{"compound": "TiW(110) [bcc (110)] deposited on PdSi(101)", "method": "r2SCAN+rVV10", "separation work [J/m^2]": 3.78, "smallest cross-interface atomic separation [angstrom]": 2.50, "work function of TiW minus that of PdSi [eV]": -0.25}
{"compound": "Mo(110) on Na2O(111) (antifluorite structure)", "method": "r2SCAN+rVV10", "remark": "this method failed a lab check: a work of adhesion's change between two substrates", "ideal work of separation (W_sep) [J/m^2]": 0.58, "adhesion work (no more than twice the surface energy of the metal) [J/m^2]": 0.58, "wetting angle [°]": 146}
{"compound": "β-Al₀.₅In₀.₂₅Ga₁.₂₅O₃/β-Ga₂O₃ heterojunction, strained to β-Al₁.₂₅In₀.₂₅Ga₀.₅O₃ (2̄01)", "method": "a dielectric-dependent hybrid + SOC", "remark": "this method failed a lab check: barrier for holes", "valence band offset ΔEv (positive if lower in β-Ga₂O₃) [eV]": 0.161}
{"compound": "RhO₂/diamond(001) contact", "method": "r2SCAN with HSE06 band edges", "remark": "this method failed its lab check", "n-type Schottky barrier height [eV]": 3.62, "p-type Schottky barrier height [eV]": 1.67}
{"compound": "Hf₅Si₃/Si(110) contact, with Cl segregation", "method": "r2SCAN with HSE06 band edges", "remark": "this method failed its lab check", "n-type Schottky barrier height [eV]": 0.58, "p-type Schottky barrier height [eV]": 0.54}
{"compound": "Mo(110)/corundum-structured In₂O₃(011̄2) interface", "method": "r2SCAN+rVV10 with HSE06 band edges", "remark": "the interface didn't stay intact", "n-type Schottky barrier height [eV]": -0.88}
{"compound": "Li(111) deposited on MgB₄(100)", "method": "r2SCAN+rVV10", "remark": "this method failed a lab check: work of separation", "separation work [J/m^2]": 1.82}
{"compound": "Zr₃Si₂/Si(001) contact, with Pt segregation", "method": "r²SCAN", "γ_int [J/m^2]": 0.38}